Computed values

Compound & Symmetry & Case & Functional & Remark & Result & experiment \\
\hline
Mn2FeTaO6 & R3 & - & r2SCAN+U & - & magnetic moment 0.50 μB per atom & - \\
TmAgTe2 & P3m1 & - & DFT (r2SCAN) & 4f moments left out & magnetic moment 0.00 μB per atom & - \\
TeBrO$_{3}$F$_{5}$ & P2$_{1}$/c & - & r2SCAN+rVV10 & - & Fröhlich coupling constant for electrons 7.04; dimensionless Fröhlich parameter α (holes) 9.67; mean longitudinal optical phonon energy ħω_LO 46 meV; static dielectric constant ε$_{0}$ in the Fröhlich polaron model 3.9 & - \\
Hf$_{5}$TaFe$_{6}$ & Cmmm & - & DFT (r2SCAN) & - & shear modulus of elasticity 83 GPa; Young's modulus 214 GPa & - \\
AlGeTe$_{3}$ & R$\bar{3}$ & - & r2SCAN+rVV10 & without LO-TO splitting & maximum zone-center phonon frequency (no LO-TO splitting) 295 1/cm & - \\
Ag$_{2}$MgGeTe$_{4}$ & I$\bar{4}$ & wavelength: 780, thickness: 2000, diameter: 20, bias: 3, gap: HSE06, bands: hse06 & AMSET (on HSE06's bands) & - & μ$_{e}$ in the photodiode 289.3 cm² V⁻¹ s⁻¹; μ$_{p}$ in the photodiode 130.3 cm² V⁻¹ s⁻¹ & - \\
BaMnBiF & P4/nmm & - & DFT (r2SCAN) & - & density 6.80 g/cm^3; energy relative to the most stable decomposition products -41 meV atom⁻¹; cohesive energy 4.07 eV/atom & - \\
CdBeSe$_{2}$(210) slab & Pna2$_{1}$ & - & DFT (r2SCAN) & - & surface energy γ 0.39 J/m² & - \\
BaLaMgRuO$_{6}$(121) slab & I$\bar{4}$ & - & DFT (r2SCAN) & - & surface energy γ 1.31 J/m² & - \\
BaAu2Cd3 & C2/m & - & Meep, on r2SCAN & - & ER of the wire-grid polarizer (WGP) at 193 nm 2.1 dB; wire-grid transmission for the passed polarisation at 193 nm 15 % & - \\
KSrNb2O6 & P4/mmm & - & DFT (r2SCAN) & - & volume 12.9 Å³ per atom & - \\
BeSiSb$_{2}$ & I$\bar{4}$2d & - & DFT (r2SCAN) & - & formation energy 0.03 eV/atom & - \\
4H-Ag & - & - & DFT (r2SCAN) & - & magnetic moment 0.00 μB per atom & - \\
CsNiAsO$_{4}$ & R$\bar{3}$ & - & r2SCAN+U & - & magnetic moment 0.00 μB per atom & - \\
Nb15MoO40F & C2 & - & hybrid DFT (HSE06) & - & computed energy band gap 3.30 eV & - \\
Ca$_{2}$AsCl(0001) slab & R$\bar{3}$m & - & r2SCAN+rVV10 & may be polar & surface energy γ 0.88 J/m² & - \\
SrReN$_{3}$ & C2/c & - & r2SCAN+rVV10 & - & density 6.33 g/cm^3; energy relative to the most stable decomposition products 25 meV atom⁻¹; cohesive energy 5.58 eV/atom & - \\
Mg$_{4}$VO$_{5}$ & I4/m & temperature: 300 & Boltzmann equation in PET-OMat, on a structure that the potential relaxed and DFT didn't & - & avg. phonon linewidth/frequency (300 K, BTE, ML potential) 0.96 %; off-diagonal share of the lattice thermal conductivity at 300 K in an MLIP-based BTE calculation 2.74 %; Γ$_{4ph}$/Γ$_{total}$ of heat-carrying modes (300 K, BTE, ML potential) 7.2 %; MFP below which phonons contribute 50% of κ$_{lat}$ at 300 K (ML potential, BTE) 41.4 nm & - \\
Dy4AsS3 & Pm-3m & - & DFT (r2SCAN) & 4f moments left out & magnetic moment 0.00 μB per atom & - \\
Cu2HgSnTe4 & I-42m & - & DFT (r2SCAN) & - & photon-energy span of the hyperbolic band 0.00 eV; CIELAB chroma 2; lightness L* 64.5; a* 1; CIE 1976 colour parameter b* -1; solar absorptance of a flat surface 64 % & - \\
SrZnB$_{2}$O$_{5}$ & C2 & - & hybrid DFT (HSE06) & - & volume 12.1 Å³ per atom & - \\
MgCdSn$_{2}$As$_{4}$(103) slab & I$\bar{4}$ & - & r2SCAN+rVV10 & - & surface energy γ 0.82 J/m² & - \\
bcc Co(100) slab & - & - & DFT (r2SCAN) & - & work function φ 3.97 eV & Co (phase not stated): work function = 5 eV (clean surface in vacuum) \\
Zr3WN6 & Cmc21 & - & DFT (r2SCAN) & - & shear modulus of elasticity 81 GPa; Young's modulus 213 GPa & - \\
Hf$_{3}$GeC$_{2}$ & P6$_{3}$/mmc & - & DFT (r2SCAN) & - & volume 14.7 Å³ per atom & - \\
Y$_{5}$Si$_{3}$H & P6$_{3}$/mcm & - & DFT (r2SCAN) & - & density 4.52 g/cm^3; energy relative to the most stable decomposition products 6 meV atom⁻¹; cohesive energy 4.90 eV/atom; density of states at the Fermi level 0.47 per eV per atom & - \\
ScNiAl2 & Cmcm & - & DFT (r2SCAN) & - & lowest principal value of ρ$_{e}$-ph at 300 K from r2SCAN with any correction for spin-orbit interaction 11.49 μΩ-cm & - \\
Zr$_{2}$TaC$_{2}$ & P$\bar{3}$m1 & - & anisotropic Eliashberg theory in PBEsol & - & T$_{c}$ (aniso. Eliashberg) 0.2 K & - \\
L10 MnGa & - & - & r2SCAN+rVV10 & - & density 7.43 g/cm^3; energy relative to the most stable decomposition products -56 meV atom⁻¹; cohesive energy 3.50 eV/atom; density of states at the Fermi level 0.33 per eV per atom & - \\
InGa2N3 & Cmc21 & (110) surface & DFT (r2SCAN) & - & surface energy γ 1.78 J/m² & - \\
Li$_{3}$Pd$_{4}$Sb & Im$\bar{3}$m & - & r2SCAN+rVV10 & - & shear modulus of elasticity 25 GPa; Young's modulus 70 GPa & - \\
Y5In2O2 & Imma & - & anisotropic Eliashberg theory in r2SCAN & - & anisotropic Migdal–Eliashberg critical temperature T$_{c}$ (r²SCAN, SOC-corrected where applicable) 0.0 K & - \\